Simulation summary

* a-InGaZnO4 cooled at a rate of 3 × 10¹² K/s, Ga atom (bonded to 4 O; 3.47 Å from the defect) at interstitial H (charge +1; as a hydroxyl; nearest metals Zn at 2.5 Å, Zn at 2.6 Å, In at 2.7 Å, Zn at 2.9 Å and Zn at 3.0 Å): LAK on r2SCAN geometries (remark: such values missed their lab check; a learned potential made the glass; the sign means little, as η is near 1) gallium-71 quadrupolar coupling C_Q 16.3 MHz